{"compound": "hexagonal Ti2Se3Te", "space_group": "P-6m2, no. 187", "method": "r²SCAN+rVV10", "ρ [g/cc]": 5.397, "mean nearest-neighbour distance [Å]": 2.626, "lattice parameter a [Å]": 3.547, "unit-cell parameter c [Å]": 25.99, "mean Ti-site bond distance (CN = 6) [Å]": 2.627}
{"compound": "tetragonal CuCo2Al3", "space_group": "P4/mmm, no. 123", "method": "HISS", "DOS near EF (about ±0.2 eV) [states/eV per atom]": 0.212, "GH [GPa]": 116.0, "Hill Young's modulus EH [GPa]": 283.7, "c11 [GPa]": 336.5, "c12 [GPa]": 103.4, "c13 [GPa]": 116.7}
{"compound": "tetragonal Sr2Cu2MgO2Se2", "space_group": "I4/mmm, no. 139", "method": "PBEsol", "hole eff. mass (directional harmonic avg.) [m_0]": 0.503, "GH [GPa]": 42.04, "Hill Young's modulus EH [GPa]": 107.4, "c11 [GPa]": 174.8, "c12 [GPa]": 56.24}
{"compound": "tetragonal NbCu3", "space_group": "P4/mmm, no. 123", "method": "PET-OMAD-S (machine-learned potential)", "frequency of the lowest Γ-point optical mode (negative values denote imaginary frequencies) [cm⁻¹]": 129.3}
{"compound": "cubic MgTiRuIr", "space_group": "F-43m, no. 216", "system": "+2% equibiaxial strain in (111)", "method": "PET-MAD-S 1.6 (machine-learned potential)", "strain energy [meV per atom]": 10.40, "average in-plane normal stress (+ tensile, − compressive) [GPa]": 5.617}
{"compound": "In4AlPAs4", "space_group": "Imm2", "method": "r²SCAN+D4", "me* [m_0]": 0.05}
{"compound": "Ta2Mo3C2N3", "space_group": "P3m1", "method": "SevenNet-l3i5 (machine-learned potential)", "incompressibility [GPa]": 290}
{"compound": "tetragonal PbHg4Se2Te3", "space_group": "I-4m2, no. 119", "method": "N12", "remark": "doubtful: the gap is so narrow that the bands may be crossed or inverted", "calculated energy band gap [eV]": 0.04}
{"compound": "orthorhombic MgCd3SeTe3", "space_group": "Pmm2, no. 25", "method": "r2SCAN", "enthalpy of formation [eV per atom]": -0.75}
{"compound": "rhombohedral Sn2TiTe6", "space_group": "R-3, no. 148", "method": "mBEEF", "remark": "doubtful: it includes the strain energy of another functional's geometry", "enthalpy of formation [eV per atom]": -0.26}
{"compound": "cubic La2CdSi", "space_group": "Fm-3m, no. 225", "method": "r²SCAN+D3(BJ)", "mean atomic volume [A^3/atom]": 26.9}
{"compound": "Sc6As2PS3", "space_group": "C2/m", "method": "PET-OMAD-S (machine-learned potential)", "frequency of the lowest Γ-point optical mode (negative values denote imaginary frequencies) [cm⁻¹]": 125.3}